| crystal | symmetry | system | theory | remark | result |
|---|---|---|---|---|---|
| SrAgO₂ | No. 65 | - | revTPSS | - | density of states within about 0.2 eV of the Fermi level 0.177 states/eV per atom |
| PtRh₄ | No. 87 | - | BLYP | - | density of states within about 0.2 eV of the Fermi level 1.718 states/eV per atom |
| SnGeTe₃ | No. 162 | -1% (0001) biaxial strain | LDA+SOC | - | density of states within about 0.2 eV of the Fermi level 0.389 states/eV per atom |
| RuPt₂Ni₂Ga₅ | No. 99 | external pressure of 6 GPa | MVS | - | density of states within about 0.2 eV of the Fermi level 0.351 states/eV per atom |
| FePdNi | No. 12 | - | AM05+SOC | - | density of states within about 0.2 eV of the Fermi level 0.784 states/eV per atom; largest spin moment on one atom 2.886 μB; largest orbital moment on one atom, in size 0.059 μB |
| Y3C2 | R-3m | on the lattice of Y3O2 | OFR2 | - | density of states within about 0.2 eV of the Fermi level 0.522 states/eV per atom |
| La₃AuN₃ | No. 123 | +1.5% [100] uniaxial strain | r2SCAN | - | density of states within about 0.2 eV of the Fermi level 0.255 states/eV per atom; energy relative to the unstrained cell 1.984 meV/atom; uniaxial stress, positive in tension 2.319 GPa |
| LaCuGa₃ | No. 107 | +2% [110] uniaxial strain | PBEsol | - | density of states within about 0.2 eV of the Fermi level 0.329 states/eV per atom; energy relative to the unstrained cell 2.327 meV/atom |
| Ir₄AgCu | No. 38 | +1.2% [010] uniaxial strain | PBEsol | - | density of states within about 0.2 eV of the Fermi level 1.305 states/eV per atom; energy relative to the unstrained cell 2.076 meV/atom; uniaxial stress, positive in tension 3.326 GPa |
| B2 TiAl | Pm-3m | - | WC | - | density of states within about 0.2 eV of the Fermi level 1.163 states/eV per atom; mean Fermi velocity 2.739 10⁵ m/s |
| Ti₂Ta₂Nb₂C₃ | No. 12 | - | r2SCAN | - | density of states within about 0.2 eV of the Fermi level 0.447 states/eV per atom |
| ordered LuW₀.₅Mo₀.₅ | No. 99 | -3% (100) biaxial strain | r2SCAN | - | density of states within about 0.2 eV of the Fermi level 0.738 states/eV per atom; mean Fermi velocity 3.674 10⁵ m/s; mean in-plane stress, positive in tension -6.737 GPa |
| AuCu₂Li | No. 119 | keeping the AuCu₂Mg lattice | WC | - | density of states within about 0.2 eV of the Fermi level 0.282 states/eV per atom; mean Fermi velocity 9.611 10⁵ m/s |
| InMn2Rh3 | P4/mmm | - | r2SCAN+SOC | - | density of states within about 0.2 eV of the Fermi level 0.677 states/eV per atom; largest spin moment on one atom 3.872 μB; largest orbital moment on one atom, in size 0.016 μB |
| Hf₅Ta | No. 189 | - | r2SCAN-L | - | density of states within about 0.2 eV of the Fermi level 1.143 states/eV per atom |
| TaV5C4 | P4/m | - | LDA | - | density of states within about 0.2 eV of the Fermi level 0.542 states/eV per atom |
| Pt₂TaS₆ | No. 12 | keeping the Zr₂TaS₆ lattice | r2SCAN | - | density of states within about 0.2 eV of the Fermi level 0.526 states/eV per atom |
| LaPtGaN | No. 129 | -1.2% [100] uniaxial strain | SCAN | - | density of states within about 0.2 eV of the Fermi level 0.296 states/eV per atom |
| Cr₂Ir | No. 63 | -1.5% (001) biaxial strain | PBEsol | doubtful: the average over energy may be far from the value at the Fermi level itself, and can even change the other way | density of states within about 0.2 eV of the Fermi level 1.246 states/eV per atom |
| MnPtNi₂ | No. 123 | keeping the MnPtPd₂ lattice | HSE03 | - | density of states within about 0.2 eV of the Fermi level 0.335 states/eV per atom; spin polarisation near the Fermi level -16.71 %; largest spin moment on one atom 4.374 μB |
| Ti₄AlC₂S | No. 187 | - | AM05 | - | density of states within about 0.2 eV of the Fermi level 0.287 states/eV per atom |
| FePt₄Zn | No. 123 | -4.5% (001) biaxial strain | SCAN+rVV10 | - | density of states within about 0.2 eV of the Fermi level 0.489 states/eV per atom; spin polarisation near the Fermi level -18.69 %; largest spin moment on one atom 3.182 μB; energy relative to the unstrained cell 74.74 meV/atom; mean in-plane stress, positive in tension -21.27 GPa |
| Zn₂Al₂Te₅ | No. 164 | - | r2SCAN | - | density of states within about 0.2 eV of the Fermi level 0.124 states/eV per atom |
| NbMn4Co | F-43m | - | PBEsol | - | density of states within about 0.2 eV of the Fermi level 0.852 states/eV per atom; spin polarisation near the Fermi level 1.15 %; shear modulus (Hill average) 112.0 GPa; Young's modulus (Hill average) 293.9 GPa; elastic constant C11 396.6 GPa; elastic constant C12 192.6 GPa |